Within vdW-DF, CuGaCl4 [I-4] (remark: doubtful: it relaxed to a cell whose proportions differ from the given one's by over 8%) is found to have a CBM effective mass of 0.67 m_0.

Within TASK, BaSrLa4Zn2O10 [I422] is found to have a CBM effective mass of 0.94 m_0.

Sr6SbAs2Br3 [C2/m] was studied in mTASK (remark: doubtful), where its CBM effective mass equals 0.48 m_0.

Within HSE06, Hf2SnZrSe8 [P3m1] is found to have a CBM effective mass of 0.47 m_0.

Within HSE06, InGa2PAs2 [Cm] is found to have a CBM effective mass of 0.07 m_0.

Within PBEsol, CdPbTe2 [R3m] is found to have a CBM effective mass of 0.44 m_0.

TaRuAs [F-43m] was studied in LDA (remark: doubtful), where its CBM effective mass equals 0.29 m_0.

Within r2SCAN, InGaAl2Sb2As2 [Cm] (remark: doubtful) is found to have a CBM effective mass of 0.16 m_0.

Within r²SCAN+D3(BJ), ThOHI [R-3m] (remark: doubtful: two programs disagree under rVV10) is found to have a CBM effective mass of 1.92 m_0.

SbAsP6 [R3] was studied in r²SCAN+D4, where its CBM effective mass equals 0.74 m_0.

CuGaSTe [I212121] was studied in r2SCAN, where its CBM effective mass equals 0.12 m_0.

Li7O2Cl3 [I4/mmm] was studied in vdW-DF3-opt1, where its CBM effective mass equals 0.55 m_0.

Within PBEsol+D3, GaAl2As3 [P31m] is found to have a CBM effective mass of 0.10 m_0.

Within BLYP, Sn2Zn3Te5 [I-4m2] (remark: doubtful: the gap is so narrow that the bands may be inverted) is found to have a CBM effective mass of 0.37 m_0.

Within optPBE-vdW, CaTlInBr3Cl [Cm] is found to have a CBM effective mass of 0.59 m_0.

tetragonal scheelite lutetium niobate was studied in r²SCAN+rVV10 (remark: doubtful), where its CBM effective mass equals 2.31 m_0.